Computed values

Task: estimate the SevenNet-l3i5 (machine-learned potential) result for SiSn [P3m1, trigonal] (-1% biaxial strain in the (0001) plane).
Answer: energy relative to the unstrained cell 1.649 meV/atom and mean in-plane stress, positive in tension -0.962 GPa

Task: estimate the HSE06@PBE result for Sn2KRbO3 [R-3m, rhombohedral] (-0.5% biaxial strain in the (0001) plane).
Answer: calculated smallest direct gap 1.599 eV

Q: What does PET-MAD-S 1.6 (machine-learned potential) give for Na2Cl3 [R-3c, rhombohedral]?
A: The energy of formation is -1.4 eV per atom.

Q: What does r2SCAN give for epsilon-Fe2N-type W2C (+2.4% biaxial strain in the (10-10) plane)?
A: The lattice constant c is 4.863 Å, the density is 16.32 g/cm³, the mean distance to the nearest neighbour is 2.114 Å, the shortest distance from C to its first shell of neighbours is 2.105 Å, the longest distance from C to its first shell of neighbours is 2.166 Å and the strain normal to the (10-10) plane is -1.912 %.
Experimentally, unstrained W2C (phase not stated) has a density of 17.15 g/cm³ (given as specific gravity). Experimentally, unstrained W2C (ε-Fe2N type, P-31m) has a = 5.184, c = 4.721 Å (powder, quenched from 2370-2670 K, neutron diffraction).

Task: estimate the PBE+D3(BJ) result for SnNbS4 [P2/m, monoclinic].
Answer: volume 21 Å³ per atom

Q: What does vdW-DF-C09 give for SnCoLa2O6 [P4/mmm, tetragonal] (at 9 GPa) (remark: doubtful: the k-mesh, or the interpolation on it, may be too coarse)?
A: The density of states within about 0.2 eV of the Fermi level is 0.169 states/eV per atom and the spin polarisation near the Fermi level is -20.92 %.

Q: What does PBE give for Zr2Ge2TeO [P4mm, tetragonal]?
A: The lattice constant a is 3.537 Å, the lattice constant c is 9.078 Å, the density is 6.892 g/cm³ and the mean distance to the nearest neighbour is 2.636 Å.

Q: What does PW91 give for Si5Sn [R32, rhombohedral]?
A: The volume is 18 Å³ per atom.

Task: estimate the r2SCAN result for CuAu-I AlGaAs2 (+2% uniaxial strain along [001]).
Answer: volume 23 Å³ per atom

Q: What does PBE give for TiMn2 [P63/mmc]?
A: The lattice constant a is 4.737 Å, the lattice constant c is 7.833 Å, the density is 6.884 g/cm³, the mean distance to the nearest neighbour is 2.473 Å, the shortest distance from Mn to its first shell of neighbours is 2.288 Å and the longest distance from Mn to its first shell of neighbours is 2.448 Å.
In experiments on it, a = 4.81, c = 7.88 Å (MgZn2 type (C14)).

Q: What does rVV10+U give for Cr2BiYO6 [R3, rhombohedral] (on the lattice of BiSbCr2O6)?
A: The largest spin moment on one atom is 2.990 μB.

Task: estimate the PBEsol result for Ru3LaAs2 [P6/mmm, hexagonal] (-0.8% biaxial strain in the (0001) plane).
Answer: calculated band gap 0.0 eV

Task: estimate the LDA result for cubic K2SiF6 [Fm-3m, cubic] (+1.5% uniaxial strain along [111]).
Answer: energy relative to the unstrained cell 0.194 meV/atom and uniaxial stress, positive in tension 0.566 GPa

Task: estimate the SevenNet-l3i5 (machine-learned potential) result for NbIr2RuO8 [Cmm2, orthorhombic] (-0.5% biaxial strain in the (001) plane).
Answer: volume 11 Å³ per atom

Q: What does PW91 give for PbBPF10 [P-62m] (remark: doubtful: it includes the strain energy of another functional's geometry)?
A: The energy of formation is -2.7 eV per atom.

Q: What does PW91 give for Sn2CSi2 [R3m, rhombohedral]?
A: The density of states within about 0.2 eV of the Fermi level is 0.193 states/eV per atom.